Calculated properties

| crystal | space group | case | method | computed bowing constant of the band gap [eV] |
|---|---|---|---|---|
| Ca3Ge0.476Sn0.524O | Pm-3m, no. 221 | random alloy | DFT-HSE06 | 0.01 |
| PbS0.257Te0.743 | Fm-3m, no. 225 | random alloy | DFT-HSE06 | -0.27 |
| Ag1.083Cu1.917AsS4 | Pmn2_1, no. 31 | random alloy | DFT-HSE06 | 0.54 |
| AgCuZnSnS4 | I-42m, no. 121 | random alloy | DFT-HSE06 | 0.49 |